HISS gives C_O + F near the interface of amorphous Al2O3 on amorphous InGaZnO4 (6.3 Å into the amorphous InGaZnO4 from interface 2) (remark: one site in one model; includes a wider rearrangement of the stack; a lower state of another sort isn't counted; an unsure charge correction; its depth differs with its charge; not checked against measurements) a passivation reaction energy referenced to F2 molecules, with the Fermi level at mid-gap of amorphous InGaZnO4 (negative = exothermic) of -1.65 eV and a passivation reaction energy at the midgap Fermi level of amorphous InGaZnO4, HF consumed and 1/2 H2 formed (negative if exothermic) of 1.39 eV.
DFT-HSE06 predicts that an O vacancy with added 2 F near the interface of monoclinic HfO2(001) on amorphous SiO2 (1.5 Å into the monoclinic HfO2 from interface 1) (remark: one site in one model; a lower state of another sort isn't counted; not checked against measurements) has a passivation reaction energy (negative if exothermic) exchanging atoms with F2 molecules (Fermi level at mid-gap of monoclinic HfO2) of -9.00 eV and a passivation reaction energy (negative if exothermic) from 2 HF, releasing H2 (Fermi level at mid-gap of monoclinic HfO2) of -3.19 eV.
HISS predicts that O vacancy with added F near the amorphous HfO2/amorphous Al2O3 interface (0.9 Å into the amorphous HfO2 from interface 1) (remark: one site in one model; the defect moves or rebonds away from this site; a lower structure may be missing; not checked against measurements) has a passivation reaction energy referenced to F2 molecules, with the Fermi level at mid-gap of amorphous HfO2 (negative = exothermic) of -4.33 eV and a passivation reaction energy at the midgap Fermi level of amorphous HfO2, HF consumed and 1/2 H2 formed (negative if exothermic) of -1.28 eV.
HISS predicts that (V_O + F) near the interface of β-Ga2O3(-201) with overlying amorphous Al2O3 (1.4 Å into the amorphous Al2O3 from interface 1) (remark: one site in one model; a lower structure may be missing; not checked against measurements) has a passivation reaction energy (negative if exothermic) exchanging atoms with F2 molecules (Fermi level at mid-gap of β-Ga2O3) of -4.79 eV and a passivation reaction energy (negative if exothermic) from HF, releasing 1/2 H2 (Fermi level at mid-gap of β-Ga2O3) of -1.75 eV.
DFT-HSE06 gives an O vacancy with added F near the interface of SiO2 on the polar faces of 4H-SiC (0.7 Å into the amorphous SiO2 from interface 2, the C face, (000-1), of 4H-SiC against SiO2) (remark: one site in one model; its depth differs with its charge; not checked against measurements) a passivation energy E_pass vs. F2 molecules at EF = Ev + Eg/2 of 4H-SiC (exothermic if negative) of -3.81 eV and a passivation energy E_pass (HF in, 1/2 H2 out, negative = exothermic) at midgap Fermi level of 4H-SiC of -0.90 eV.
HISS predicts that an N dangling bond (back-bonded to two Si atoms) with added F near the Si3N4/Si(001) interface (0.4 Å into the amorphous Si3N4 from interface 1) (remark: one site in one model; the defect moves or rebonds away from this site; the site was built around H, so may be tight; a lower structure may be missing; its depth differs with its charge; not checked against measurements) has a reaction energy ΔE for passivation with a reservoir of F2 molecules (Fermi level in the middle of the silicon band gap, negative when exothermic) of 0.14 eV and an energy of the passivation reaction consuming HF and liberating 1/2 H2, for a Fermi level in the middle of the Si gap (negative values exothermic) of 3.18 eV.
DFT-r2SCAN predicts that an arsenic dangling bond with three Ga neighbours plus an added F atom, near the interface of a HfO2 on GaAs(110) stack (1.1 Å into the GaAs from interface 2, the lower (110) face of GaAs against HfO2) (remark: one site in one model; the site was built around H, so may be tight; a lower structure may be missing; the passivant doesn't stay bonded at the defect; the defect moves or rebonds away from this site; its depth differs with its charge; not checked against measurements) has a passivation reaction energy relative to F2 molecules, with the Fermi level at GaAs midgap (negative if exothermic) of -4.48 eV and a passivation energy ΔE_pass with HF as precursor and 1/2 H2 as by-product (negative = exothermic), EF at midgap of GaAs of -1.66 eV.
DFT-r2SCAN gives an O vacancy with added 2 F near the interface of HfO2/SiO2 on Si(001) (0.1 Å into the amorphous SiO2 from interface 1, the upper (001) face of Si against SiO2) (remark: one site in one model; not checked against measurements) a reaction energy ΔE for passivation with a reservoir of F2 molecules (Fermi level in the middle of the silicon band gap, negative when exothermic) of -8.06 eV and a passivation reaction energy (negative if exothermic) from 2 HF, releasing H2 (Fermi level at mid-gap of Si) of -2.43 eV.
HISS gives 2 F added to a regular As-As bond near the interface of Al2O3 on the As-terminated (001) face of GaAs (1.0 Å into the GaAs from interface 1, the upper As-terminated (001) face of GaAs against Al2O3) (remark: one site in one model; the passivant doesn't stay bonded at the defect; the defect moves or rebonds away from this site; not checked against measurements) a passivation reaction energy relative to F2 molecules, with the Fermi level at GaAs midgap (negative if exothermic) of -10.12 eV and a passivation reaction energy (negative if exothermic) from 2 HF, releasing H2 (Fermi level at mid-gap of GaAs) of -4.04 eV.
HISS gives an O vacancy with added F near the interface of amorphous La2O3 on amorphous SiO2 (0.3 Å into the amorphous SiO2 from interface 1) (remark: one site in one model; not checked against measurements) a passivation reaction energy referenced to F2 molecules, with the Fermi level at mid-gap of amorphous La2O3 (negative = exothermic) of -6.04 eV and a passivation reaction energy at the midgap Fermi level of amorphous La2O3, HF consumed and 1/2 H2 formed (negative if exothermic) of -3.00 eV.